r²SCAN run on NaEuGeO4 (Pnma) finished: number of electrons in occupied 4p states per Ge atom = 1.0, VBM-referenced center of mass of the occupied Ge 4p partial DOS = -3.91 eV, number of electrons in occupied 2p states per O atom = 5.0, VBM-referenced center of mass of the occupied O 2p partial DOS = -2.25 eV
r²SCAN run on Ag2Au3In2 (C2/m) finished: atomic volume = 18.7 A^3/atom
r2SCAN+rVV10 run on Ge3Te4 (R-3m) finished: unscreened intraband plasma energy = 4.31 eV, unscreened plasma energy (minimum over polarisation directions) = 3.44 eV, percentage of solar radiation absorbed by an opaque slab = 44 %, light transmittance τv of a 10 nm layer = 14 %, mean imaginary dielectric constant ε₂ due to interband transitions at wavelengths of 800 to 2500 nm = 17
r2SCAN+U shifted to the HSE06 gap run on Eu2Co3O8 (C2/m) finished: refractive index (589 nm, 50° from c) = 2.51, RI at 589 nm (along b) = 2.69, n (λ = 589 nm, E at 30° to a) = 3.65
r2SCAN+rVV10 run on GeSi2As3 (C2/m) finished: single-crystal elastic constant C46 = 17.7 GPa
r²SCAN run on CeNiPdP2 (P4/nmm) finished: atomic volume = 16.1 A^3/atom
r²SCAN run on PdTi3S6 (P-31c) finished: mean imaginary dielectric constant ε₂ due to interband transitions at wavelengths of 800 to 2500 nm = 21
r²SCAN run on La6PdSn2 (P-62m) finished: Fermi-level density of states g(EF) in the presence of SOC = 0.90 per eV per atom
r2SCAN+rVV10 run on C18H16O6 (P-1) finished: effective mass of electrons = 4.60 m_e
r²SCAN run on YNi2Sn3 (I4/mmm) finished: volume-normalised absorption cross-section of a small spherical particle in water over 400–700 nm = 15 μm²/μm³, volume-normalised absorption cross-section of a small spherical particle in water over 700–1350 nm = 7.0 μm²/μm³
r2SCAN+U+rVV10 run on Ag6NiBr12 (R-3) finished: logarithmic derivative of the magnetic moment with respect to volume = 0.08, bulk modulus = 36.0 GPa
r²SCAN run on Ti2TaGe2 (P4/mbm) finished: CIELAB lightness L* = 76, a* value = 0.00, CIELAB b* = 3, CIELAB chroma C* = 3